Computed values

amorphous Ga-Zn-O with Ga:Zn = 1:1, O atom (bonded to 1 Ga and 2 Zn; 3.05 Å from the defect) at interstitial H (charge -1; as a hydroxyl; nearest metals Zn at 2.4 Å, Zn at 2.5 Å, Ga at 2.6 Å, Zn at 2.7 Å and Ga at 2.9 Å) / r²SCAN (remark: such values missed their lab check; a learned potential made the glass; metals trap two of the electrons) / NQCC C_Q for ¹⁷O -4.62 MHz / asymmetry parameter η of the electric field gradient tensor 0.78
hydroxylated monoclinic HfO<sub>2</sub>(001) surface (7.6 bridging OH/nm²), F atom (bonded to C; F-C 1.34 Å; one of 3 alike) of intact adsorbed hexafluoroacetylacetone (enol), θ = 0.95 nm⁻² / r²SCAN ΔSCF on r²SCAN+rVV10 geometries (remark: its lab check passed, but had no case like this; at best metastable, as a reacted form is lower) / binding energy E<sub>b</sub> of the fluorine 1s level with respect to the vacuum level of the surface without adsorbates (calibrated to one measured line) 693.14 eV
cubic lithium fluoride in Fm-3m, brittle cleavage parallel to the (110) crystallographic plane, cleaved between atomic layers 1.41 Å apart, each surface terminated by both Li and F / r²SCAN / unrelaxed separation energy at an opening displacement of 0.55 Å 0.605 J/m2
gas-phase reaction between WO<sub>2</sub>Cl<sub>2</sub> and GeH<sub>4</sub> yielding the addition product W(GeH<sub>3</sub>O)(OH)Cl<sub>2</sub> / PBE0-D3(BJ)//ωB97X-D3(BJ) (remark: not checked against measurements; strong spin-orbit coupling is left out) / ΔH‡(298 K) relative to separated reactants on the singlet surface 194.1 kJ/mol
diamond-cubic germanium in Fd-3m, Hg at a substitutional site, at the measured lattice, charge -1, spin 1/2, about Cs symmetry, nucleus: Ge with 3 Ge at 2.42 to 2.43 Å and 1 Hg at 2.50 Å, 4.13 Å from the atom with the most spin / r²SCAN on HSE06 geometries (remark: probably depends on the cell's size; sensitive to the k-mesh; rough, as it's sensitive to the k-mesh; the isotropic part lacks core polarization) / a<sub>iso</sub>(⁷³Ge) 3.95 MHz / ⁷³Ge dipolar hyperfine constant T (A∥ = a<sub>iso</sub> + 2T) -0.31 MHz
interstitial Zr solute atom in hydrogen-containing amorphous silicon nitride (SiN:H, 20% H), charge +1, Fermi level at the gap centre, ⟨lowest-energy site⟩ averaged over the simulation cells / r²SCAN (remark: not checked against measurements; the glass is a bond-switching model; the guest binds to a flaw of the glass in some cells) / incorporation energy with respect to bulk Zr -0.01 eV / solution energy relative to an isolated Zr atom -5.68 eV
HfSiO4 in I41/amd, N on O's site, net spin 1 μB at charge 0 and 0 μB at charge -1 / HISS (remark: such barriers missed their lab check, and real ones can be far lower) / Marcus barrier for conduction-band electron capture by the 0 charge state 2.25 eV / classical activation energy for hole capture at charge -1, from the CC diagram 0.77 eV / non-radiative hole-capture barrier by Marcus theory, starting from charge state -1 0.74 eV
antimony tritelluride, struck Te lattice atom, quintuple-layer tetradymite, 3 bonded Sb, 140 atoms at 0 K with the r2SCAN+rVV10 lattice, PKA direction roughly 3° from [11-20], 42° from pointing at a bonded neighbour, its line passing 0.2 Å from the Te atom 4.3 Å ahead, a single 8.29 eV recoil event / r²SCAN molecular dynamics / final number of antimony vacancies (V_Sb) 0.00 / final number of tellurium vacancies (V_Te) 0.00 / number of displaced atoms remaining (interstitial, off-site or antisite) 1 / number of replacement atoms (excluding antisites) 0.00 / final displacement of the primary knock-on atom 1.4 Å